Relaxed structures from a DFT study of one In atom on free-standing monolayer 1H-MoS2 with two S vacancies, one in each face and as close as they can be, at 2% biaxial tension

They can include metastable forms and reference structures, such as a clean host or a free molecule. Learned potentials proposed many of the starting structures, and made any amorphous part.

A slab (InMo27S52, net moment 1 μB), relaxed in r2SCAN+rVV10:
80
Lattice="14.5613 8.407 0 -14.5613 8.407 0 0 0 17" pbc="T T F"
S 1.557 2.728 6.283
S -4.845 2.83 6.286
S -1.588 2.779 6.266
S 4.83 2.819 6.292
S -9.728 5.643 6.288
S -6.481 5.64 6.289
S -3.238 5.624 6.286
S -0.002 5.617 6.287
S 3.225 5.599 6.291
S 6.477 5.631 6.292
S 9.737 5.65 6.29
S -11.46 8.441 6.29
S -8.131 8.445 6.292
S -4.863 8.444 6.291
S -1.622 8.434 6.287
S 1.62 8.426 6.288
S 4.861 8.427 6.291
S 8.125 8.442 6.29
S 11.443 8.455 6.292
S -6.474 11.244 6.292
S 0.002 11.241 6.283
S 3.228 11.241 6.285
S 6.471 11.237 6.289
S -3.219 11.26 6.288
S -1.553 14.117 6.287
S 1.585 14.087 6.267
Mo 1.419 0.877 7.813
Mo -1.452 0.97 7.794
Mo -0.01 3.729 7.819
Mo 3.209 3.721 7.826
Mo -6.471 3.767 7.823
Mo -3.227 3.75 7.819
Mo 6.462 3.761 7.827
Mo -11.37 6.58 7.818
Mo -8.11 6.573 7.823
Mo -4.857 6.569 7.823
Mo -1.621 6.558 7.821
Mo 1.614 6.551 7.822
Mo 4.85 6.553 7.824
Mo 8.111 6.572 7.823
Mo 11.378 6.594 7.818
Mo -9.767 9.372 7.827
Mo -6.491 9.373 7.825
Mo -3.235 9.382 7.822
Mo 0.001 9.368 7.821
Mo 3.237 9.368 7.822
Mo 6.487 9.366 7.823
Mo 9.755 9.382 7.821
Mo -4.842 12.187 7.823
Mo -1.589 12.199 7.818
Mo 1.607 12.184 7.817
Mo 4.844 12.176 7.821
Mo 0.063 15.093 7.788
S -11.468 8.438 9.348
S 11.464 8.465 9.332
S -1.531 14.131 9.333
S 1.55 2.725 9.355
S -4.845 2.831 9.354
S -1.584 2.766 9.358
S 4.832 2.82 9.36
S -9.733 5.643 9.353
S -6.481 5.639 9.356
S -3.236 5.622 9.356
S -0.004 5.614 9.354
S 3.224 5.602 9.357
S 6.478 5.634 9.357
S 9.742 5.653 9.352
S -8.129 8.442 9.356
S -4.861 8.443 9.356
S -1.621 8.434 9.355
S 1.619 8.427 9.356
S 4.86 8.429 9.356
S 8.126 8.442 9.355
S -6.47 11.244 9.357
S 0.003 11.242 9.352
S 3.225 11.245 9.355
S 6.469 11.238 9.356
S -3.216 11.262 9.354
S 1.57 14.098 9.352
In 14.523 8.424 10.734

A slab (InMo27S52, net moment 1 μB), relaxed in r2SCAN+rVV10:
80
Lattice="14.5613 8.407 0 -14.5613 8.407 0 0 0 17" pbc="T T F"
S -1.576 2.738 6.269
S 1.575 2.669 6.293
S -4.833 2.792 6.282
S -9.703 5.6 6.286
S -6.459 5.601 6.287
S -3.217 5.585 6.285
S 0.017 5.569 6.289
S 3.241 5.552 6.293
S 6.493 5.59 6.292
S -11.419 8.394 6.281
S -8.102 8.405 6.291
S -4.837 8.408 6.291
S -1.599 8.396 6.29
S 1.636 8.386 6.29
S 4.873 8.384 6.291
S 8.131 8.4 6.287
S 11.433 8.413 6.284
S -9.71 11.185 6.292
S -6.451 11.205 6.292
S -3.192 11.229 6.291
S 0.022 11.21 6.288
S 3.244 11.203 6.286
S 6.486 11.196 6.287
S -4.806 14.018 6.291
S -1.52 14.1 6.295
S 1.606 14.058 6.266
Mo -1.48 0.909 7.786
Mo -6.455 3.728 7.82
Mo -3.213 3.71 7.816
Mo 0.007 3.678 7.819
Mo 3.227 3.672 7.827
Mo -8.085 6.534 7.822
Mo -4.835 6.53 7.822
Mo -1.6 6.517 7.821
Mo 1.63 6.507 7.824
Mo 4.865 6.509 7.825
Mo 8.126 6.532 7.823
Mo -13.085 9.186 7.813
Mo -9.736 9.329 7.826
Mo -6.465 9.335 7.825
Mo -3.211 9.347 7.824
Mo 0.021 9.332 7.824
Mo 3.253 9.328 7.823
Mo 6.499 9.325 7.822
Mo 9.759 9.342 7.817
Mo -8.078 12.127 7.827
Mo -4.82 12.15 7.824
Mo 4.863 12.136 7.821
Mo -1.563 12.172 7.823
Mo 1.627 12.151 7.82
Mo 3.222 14.945 7.819
Mo -3.169 14.969 7.818
Mo 0.115 15.087 7.797
S -1.576 2.716 9.348
S 1.568 2.66 9.346
S 11.457 8.427 9.334
S -1.503 14.114 9.333
S -4.831 2.793 9.351
S -6.458 5.6 9.355
S -3.216 5.58 9.355
S 0.015 5.565 9.353
S 3.239 5.555 9.357
S 6.495 5.592 9.358
S -11.424 8.388 9.357
S -8.1 8.401 9.357
S -4.836 8.405 9.356
S -1.599 8.394 9.356
S 1.637 8.386 9.357
S 4.874 8.386 9.356
S 8.135 8.402 9.354
S -9.708 11.185 9.36
S -6.448 11.205 9.358
S -3.192 11.23 9.356
S 0.024 11.209 9.356
S 3.244 11.206 9.356
S 6.487 11.198 9.355
S -4.802 14.022 9.353
S 4.856 14.007 9.354
S 1.599 14.067 9.36
In 0.006 16.772 10.734
